Calculated properties

Q: What does MACE-MPA-0 (machine-learned potential) give for Pb2ZrTiO6 (Pmm2) (+0.5% biaxial strain in the (001) plane)?
A: The elastic strain energy is 0.156 meV atom⁻¹ and the average in-plane stress (σxx + σyy)/2 (tensile > 0) is 0.329 GPa.

Q: What does PBE give for MgAl2ZrO6 (R32, No. 155)?
A: The CBM effective mass is 0.66 m₀.

Task: estimate the PBE result for Ti3VSi2Ge2 (Pmmm) (+0.8% biaxial strain in the (001) plane).
Answer: mean atomic volume 15.2 A^3/atom

Task: estimate the LDA result for ordered GaTe0.5Se0.5 (P-6m2, No. 187) (P-6m2 order with 35% unlike pairs) (remark: doubtful: it includes the strain energy of another functional's geometry).
Answer: relative energy vs. the P3m1 ordering with 40% heteroatomic pairs 0.411 meV atom⁻¹

Task: estimate the r2SCAN result for ordered Na0.5Li0.5MgF3 (Amm2, No. 38) (at 2.5 GPa).
Answer: cell length a 7.195 angstrom, unit-cell edge length b 2.913 angstrom, c-axis length 9.463 angstrom, mass per unit volume 3.224 g/cm³, mean nearest-neighbor separation 1.987 angstrom and minimum first-shell distance around Na 2.217 angstrom

Q: What does vdW-DF-cx give for Sc4GeTe7 (P-3m1, No. 164) (remark: doubtful: it includes the strain energy of another functional's geometry)?
A: The heat of formation is -1.01 eV/atom.

Q: What does PBEsol give for niobium monoarsenide (NbAs) (I4_1md, No. 109)?
A: The minimum optical phonon frequency ω_min at the Γ point (imaginary modes negative) is 144.1 1/cm.

Task: estimate the GFN1-xTB (tight binding) result for InGa2AlAs4 (P-4m2) (-1.2% uniaxial strain along [100]).
Answer: minimum optical phonon frequency ω_min at the Γ point (imaginary modes negative) 29.54 1/cm